{"compound": "HfPb2OS3", "space_group": "Immm, #71", "method": "r2SCAN meta-GGA", "formation energy per atom [eV atom⁻¹]": -1.45}
{"compound": "ScBS3", "space_group": "R-3c", "method": "GGA-PBEsol", "formation energy per atom [eV atom⁻¹]": -1.09}
{"compound": "niobium tungsten carbide (Nb5WC3)", "space_group": "P3m1, #156", "method": "GGA-PBEsol", "formation energy per atom [eV atom⁻¹]": -0.49}
{"compound": "InAlPSb", "space_group": "P2221", "method": "HSE06 hybrid DFT", "formation energy per atom [eV atom⁻¹]": -0.32}
{"compound": "NbAg3Se2Te2", "space_group": "Cmm2, #35", "method": "SOGGA", "remark": "doubtful: it includes the strain energy of another functional's geometry", "formation energy per atom [eV atom⁻¹]": -0.25}
{"compound": "La-Zr-Co-Ga compound LaZrCo2Ga2", "space_group": "P-3m1, #164", "method": "HSE06 hybrid DFT", "formation energy per atom [eV atom⁻¹]": -0.32}
{"compound": "magnesium tin oxide (MgSnO3)", "space_group": "Pnma, #62", "method": "r2SCAN meta-GGA", "formation energy per atom [eV atom⁻¹]": -2.24}
{"compound": "strontium lutetium tungsten oxide (Sr2LuWO6)", "space_group": "C2/m, #12", "method": "r2SCAN meta-GGA", "formation energy per atom [eV atom⁻¹]": -3.11}
{"compound": "strontium scandium tantalum oxide (Sr2ScTaO6)", "space_group": "I4/m, #87", "method": "MACE-MPA-0 (machine-learned potential)", "formation energy per atom [eV atom⁻¹]": -3.36}
{"compound": "Ni-Zn compound NiZn8", "space_group": "I4/mmm, #139", "method": "PET-OMat-S (machine-learned potential)", "formation energy per atom [eV atom⁻¹]": -0.05}
{"compound": "MgTi4SnC2", "space_group": "P-6m2", "method": "PET-OMat-S (machine-learned potential)", "formation energy per atom [eV atom⁻¹]": -0.62}
{"compound": "francium platinum chloride (FrPtCl6)", "space_group": "R-3m, #166", "method": "r2SCAN meta-GGA", "formation energy per atom [eV atom⁻¹]": -0.94}
{"compound": "rubidium potassium scandium chloride (RbK2ScCl6)", "space_group": "R-3, #148", "method": "r2SCAN meta-GGA", "formation energy per atom [eV atom⁻¹]": -2.36}
{"compound": "Ba-Ca-Zn compound BaCaZn", "space_group": "P4/mmm, #123", "method": "HSE06 hybrid DFT", "remark": "doubtful: it includes the strain energy of another functional's geometry", "formation energy per atom [eV atom⁻¹]": -0.10}
{"compound": "PbSe2", "space_group": "I4/mcm", "method": "GGA-PBEsol", "formation energy per atom [eV atom⁻¹]": -0.32}
{"compound": "ZnHgSTe", "space_group": "I2_12_12_1, #24", "method": "GGA-PBEsol", "formation energy per atom [eV atom⁻¹]": -0.36}